Simulation summary

[r2SCAN] Zr10AlCd6Sn [P-31m]: density = 7.320 g/cm3, avg. NN distance rNN = 2.906 Å, a = 8.800 Å, unit-cell edge length c = 5.860 Å, average nearest-neighbor distance at the 13-coordinate Cd site = 3.238 Å